| Crystal | Space group | Case | Theory | Remark | Highest-frequency Γ mode without LO–TO splitting [cm^-1] |
|---|---|---|---|---|---|
| orthorhombic In3NbO4 | Imm2 | - | r2SCAN | without LO-TO splitting | 801 |
| IrRhCuGa | F-43m | - | HSE06 | without LO-TO splitting | 235 |
| α′-Ag3In | Pm-3m | applied [001]–[110] shear of +1.12% | r2SCAN | without LO-TO splitting | 148 |
| tetragonal LaScPt2Zn | I-4m2 | (001) in-plane biaxial strain of +3%, no out-of-plane cell relaxation | r2SCAN | without LO-TO splitting | 226 |
| orthorhombic RuCuAl2 | Cmmm | - | PBEsol | without LO-TO splitting | 416 |
| rhombohedral Sc3In3GaN7 | R3m | (0001) in-plane biaxial strain of +1%, no out-of-plane cell relaxation | PBEsol | without LO-TO splitting | 619 |
| cubic Mg2ScAg | F-43m | - | HSE06 | without LO-TO splitting | 271 |
| rhombohedral CuSc2O | R3m | - | SevenNet-l3i5 (machine-learned potential) | doubtful: it relaxed to a cell whose proportions differ from the given one's by over 8%; without LO-TO splitting | 502 |
| Mg2PN3 | Cmc21 | -1% biaxial strain in the (100) plane | PBEsol | without LO-TO splitting | 991 |
| rhombohedral Ga3Al2N4P | R3m | - | r2SCAN | without LO-TO splitting | 754 |
| orthorhombic Al3B2As5 | Imm2 | -1.5% biaxial strain parallel to (100) | r2SCAN | without LO-TO splitting | 626 |
| orthorhombic In2Al3As3P2 | Imm2 | external pressure of 6 GPa | r2SCAN | without LO-TO splitting | 448 |
| Ti2Sn2Te3SSe4 | P1 | +3.6% shear strain between [010] and [001] | SevenNet-l3i5 (machine-learned potential) | without LO-TO splitting | 395 |
| tetragonal CdBe4SSe4 | I-4m2 | - | PET-MAD-S 1.6 (machine-learned potential) | without LO-TO splitting | 589 |
| trigonal Ta2Nb3WC6 | P3m1 | - | PBEsol | without LO-TO splitting | 685 |
| V4W | R-3m | at 12 GPa | HSE06 | without LO-TO splitting | 283 |